Crystal  Space group  Functional  Result
Lu3Si3C2H  P-62m  DFT (r2SCAN)  formation enthalpy -0.25 eV per atom
CaPd2Ge2  I4/mmm  r²SCAN, for the best-conducting or the mean polarisation  ħω_p of the lowest plasmon (most conductive polarisation or polarisation average) 14.46 eV
TlSnAs  R3m  r²SCAN+rVV10  computed energy band gap 0.00 eV
Ra2YBiO6  Fm-3m  DFT (r2SCAN)  elastic shear modulus 76.4 GPa; E 190 GPa
Ag4AlO2  R-3m, #166  PBEsol with the coupling to phonons  electronic heat capacity coefficient γel 2.50 mJ/(mol K²)
KBaPt6Ge2  I4mm, #107  DFT (r2SCAN)  formation enthalpy -0.56 eV per atom
BaRu2B2  I4/mmm  phonons alone in PBEsol, at 300 K  300 K mean free path of conduction electrons 3.6 nm
RbInI2  P4/mmm, #123  r²SCAN+rVV10  total magnetic moment per atom 0.00 μB per atom